Calculated properties

compound  case  functional  remark  core-level Ga 2p3/2 binding-energy shift (relative to the substrate's own line) [eV]  initial-state part of the Ga 2p3/2 shift (relative to the substrate's own line) [eV]  final-state (screening) part of the Ga 2p3/2 shift (relative to the substrate's own line) [eV]
clean amorphous InGaZnO₄  Ga atom (bonded to 2 C, and to O of the surface) of intact adsorbed GaEt3, θ = 0.86 nm⁻²  r2SCAN ΔSCF on r2SCAN+rVV10 geometries  its lab check passed, but had no case like this; one small patch, and a learned potential made the glass; partly dissociated, with a bond stretched by over 18%; at best metastable, as a reacted form is lower  -0.03  0.20  -0.23